Computed values

Crystal; System; Method; Remark; Result
hexagonal GaN; S_N-v_N associate, charge +1, spin 1/2, about C1 symmetry, nucleus: S with 4 Ga at 2.26 to 2.34 Å, part of the defect, 3.61 Å from the atom with the most spin; DD-PBE0 on HSE06 geometries; the isotropic part lacks core polarization; "isotropic ³³S hyperfine constant -0.80 MHz; anisotropic ³³S hyperfine parameter b (A∥ = a + 2b) -0.28 MHz"
interstitial H near the interface of ZrO2/SiO2 on Si(001); 0.3 Å into the amorphous SiO2 from interface 4, the lower (001) face of Si against SiO2, bonded to 1 O at charge +1, bonded to 1 Si at charge -1; DFT-HSE06; "one site in one model; one charge is only metastable; its depth differs with its charge; this method missed its lab check; includes rebonding"; "vertical CTL (0 → -1) referenced to the Si VBM 0.76 eV; Franck-Condon shift in the final state of the 0 → -1 charge transition 1.04 eV; mass-weighted distortion ΔQ (0/-1) 11.9 amu^½ Å"